Computed values

an independent-particle absorption spectrum (r²SCAN+D4, shifted to HSE06's gap) predicts that β-ZrNCl (remark: by direct transitions alone, 1.08 eV above the indirect gap) has a photon energy at α = 1 × 10⁴ cm⁻¹ of 3.82 eV.